Computed values

MoRhPt2Al4 [P4mm] | r2SCAN+SOC | formation energy per atom: -0.76 eV atom⁻¹
V5Ge [Cmmm] | r²SCAN | volume: 13.3 Å³/atom
YInW2O8 [P-3m1] | GGA-PBEsol (remark: doubtful) | electron band mass: 1.43 m0
Ni2AuSn2 [P3m1] | MACE-MPA-0 (machine-learned potential) | elastic stiffness constant C44: 39.20 GPa | νH: 0.336 | polycrystalline longitudinal elastic wave velocity vl: 4.061 km/s | S-wave velocity of the polycrystalline material: 2.018 km/s | Debye temperature from elastic constants: 260.1 K
Ti2MoRu [Fm-3m] | GGA-PBEsol | formation energy per atom: -0.39 eV atom⁻¹
ScAgO2 [P6_3/mmc], at 4 GPa | r²SCAN | minimum optical phonon frequency ω_min at the Γ point (imaginary modes negative): 15.49 1/cm | orientation-averaged phonon thermal conductivity at room temperature: 28.18 W/(m·K) | κ_lat ⊥ c at room temperature: 24.37 W/(m·K) | lattice contribution to the c-axis thermal conductivity at room temperature: 35.80 W/(m·K) | κl,avg (300 K, no isotope scattering): 28.32 W/(m·K)
rhombohedral Al4C3, +2% uniaxial deformation along [11-20] | PBEsol on HSE06 bands+SOC | μn (directional avg., T = 300 K): 179.1 cm2/V·s | electron mobility parallel to the applied stress at room temperature: 405.0 cm2/V·s | mean electron mobility transverse to the applied stress at room temperature: 66.15 cm2/V·s | 300 K hole mobility μp, avg. over crystal directions: 56.89 cm2/V·s | μh along the stress axis at room temperature: 30.74 cm2/V·s | average hole mobility perpendicular to the stress at room temperature: 69.96 cm2/V·s
Hf5Pd [P4/mmm] | HSE (remark: without LO-TO splitting) | highest Γ-point phonon frequency: 146 1/cm
YScGe2O7 [C2] | mBEEF | electron band mass: 0.52 m0
MgPdZn2 [I4/mmm] | r2SCAN-L | mean density of states in a window of roughly ±0.2 eV centred on EF: 0.227 states/eV per atom | mean magnitude of the group velocity on the Fermi surface: 9.983 10⁵ m/s | direction-averaged Drude plasma frequency: 6.633 eV | ab-plane unscreened plasma frequency: 7.260 eV | c-axis Drude plasma frequency: 5.154 eV | orientation-averaged ρλ product: 12.20 10⁻¹⁶ Ω m²
KTlCu2Br2Cl2 [C2] | r²SCAN | mh* (harmonic average over directions): 1.908 m0 | highest zone-center phonon frequency of the computed cell: 378.2 1/cm | mixing energy relative to KTlCu2Cl4 and KTlCu2Br4 in the I222 structure: 4.230 meV atom⁻¹
TaNiSi [F-43m], -1% isotropic strain within the (001) plane | r2SCAN+rVV10 | volume: 14.6 Å³/atom